compound	space group	system	method	remark	result	expt.
AlGa2P3	I-4m2	under an applied pressure of 3 GPa	DFT-r2SCAN	without LO-TO splitting	maximum zone-center phonon frequency (no LO-TO splitting) 470 cm-1	-
V3Nb3C2N4	P3m1	-	N12	-	near-Fermi-level density of states (DOS, window half-width ≈ 0.4 eV) 0.592 states/eV per atom	-
Ag2CaGeS4	I222	-	DFT-r2SCAN	without LO-TO splitting	maximum zone-center phonon frequency (no LO-TO splitting) 387 cm-1	-
Mg2In3GaO8	R-3m	-	DFT-r2SCAN	-	E_f -2.2 eV/atom	-
BiGaCd2O6	R3	same cell size and shape as Cd2AlBiO6	DFT-HSE06	-	theoretical band-gap energy 1.8 eV	-
AlGa3P3As	Amm2	-	r²SCAN+SOC	-	theoretical band-gap energy 1.6 eV	-
wurtzite CdSe	P63mc	uniaxially strained by +1.5% along [11-20]	DFT-r2SCAN	-	unit cell dimension a 4.332 Å; c-axis length 7.053 Å; density ρ 5.484 g/cm³; average nearest-neighbour interatomic distance 2.656 Å; shortest Se–neighbor distance in the first coordination shell 2.656 Å; longest Se bond length in the first coordination shell 2.662 Å	unstrained CdSe (P63mc): density 5.74 g/cm³ (300 K); unstrained CdSe (wurtzite, P63mc): a = 4.3, c = 7.002 Å
AlInAgMg	Cm	-	MACE-MPA-0 (machine-learned potential)	without LO-TO splitting	maximum zone-center phonon frequency (no LO-TO splitting) 226 cm-1	-
Ca2NiPtGa	Imm2	at 3 GPa	r²SCAN+rVV10	-	cell volume per atom 19 Å³/atom	-
KRbCl2	Fm-3m	-	DFT (LDA)	-	lowest Γ-point phonon frequency excluding acoustic modes (imaginary reported as negative) 105.1 cm-1	-
V3PtN	Pm-3m	-	optB88-vdW+SOC	-	theoretical band-gap energy 0.0 eV	-
ZnGa2SiN4	I-42m	-	DFT-r2SCAN	without LO-TO splitting	maximum zone-center phonon frequency (no LO-TO splitting) 813 cm-1	-
Ga2InPAs2	I-4m2	-	DFT-PBEsol	-	second-order elastic constant C13 50.78 GPa; second-order elastic constant C33 105.5 GPa; second-order elastic constant C44 47.60 GPa; ν_H 0.266; Vickers hardness H_V from an empirical formula 5.717 GPa; longitudinal sound velocity v_l (polycrystalline) 4.811 km s⁻¹	-
Al2Ga2ScN5	R3m	-	DFT-PBEsol	-	cell volume per atom 12 Å³/atom	-
Zn3Hg3Cd2Se8	P3m1	same cell size and shape as Cd2Hg3Zn3S8	DFT-HSE06	-	theoretical band-gap energy 1.0 eV	-
IrNiSn4	R-3m	-	PET-OMat-S (machine-learned potential)	without LO-TO splitting	maximum zone-center phonon frequency (no LO-TO splitting) 170 cm-1	-
Sr2PtSe	P4/mmm	-	DD-RSH-CAM	-	theoretical minimum direct band gap 1.947 eV	-
HfSiP2	Pm	-	DFT-PBEsol	without LO-TO splitting	maximum zone-center phonon frequency (no LO-TO splitting) 506 cm-1	-
AlW4Ge	I422	-	DFT-r2SCAN	-	density ρ 15.20 g/cm³; average nearest-neighbour interatomic distance 2.567 Å; unit cell dimension a 6.057 Å; c-axis length 4.973 Å; mean bond length between the W site and its 15 nearest neighbours 2.963 Å	-
YAgSeS	P3m1	+1% biaxial strain in the (0001) plane, other dimensions held	r²SCANh	-	theoretical band-gap energy 2.8 eV	-
Sn2GaAgBa	I4mm	-	optB86b-vdW	-	E_f -0.5 eV/atom	-
Ni2PtCo5	I4/mmm	-	EAM (force field)	-	K_0 187 GPa	-
C2Si3	Imm2	-	TASK	-	near-Fermi-level density of states (DOS, window half-width ≈ 0.2 eV) 0.257 states/eV per atom	-
InSbF6	C2/m	sheared by +2.25% between the [100] and [010] axes	SevenNet-l3i5+D3(BJ) (machine-learned potential)	-	stress in shear 0.066 GPa	-